Task: estimate the HSE06 result for Hg on Al's site in wurtzite AlN in P63mc (charge 0, spin 1/2, about C3v symmetry, nucleus: Hg with 4 N at 2.16 to 2.27 Å, part of the defect, 2.27 Å from the atom with the most spin) (remark: the isotropic part lacks core polarization).
Answer: Fermi contact hyperfine coupling of ¹⁹⁹Hg -1320 MHz and anisotropic ¹⁹⁹Hg hyperfine constant b (A∥ = a + 2b) 132 MHz